Computed values

a Si vacancy near the SiO₂/Si₀.₇₅Ge₀.₂₅(110) interface (Si₀.₇₅Ge₀.₂₅ strained to Si) (4.5 Å into the Si0.75Ge0.25 from interface 2, at a site bonded to 1 Ge + 3 Si) was studied in TASK (remark: one site in one model; a broken-symmetry spin state; the same calculation in HSE06 missed its lab check), where its transition level above valence band of Si0.75Ge0.25 (0/-1) equals 0.30 eV.